First-principles data

- Ag<sub>2</sub>Hg<sub>4</sub>B<sub>2</sub>Se<sub>3</sub>S<sub>5</sub> [P1]: PBEsol+D3(BJ) (remark: doubtful: it includes the strain energy of another functional's geometry) energy of mixing ΔE<sub>mix</sub> (reference states: AgHg<sub>2</sub>BS<sub>4</sub> and AgHg<sub>2</sub>BSe<sub>4</sub>, both in space group Pmn21) -7.260 meV per atom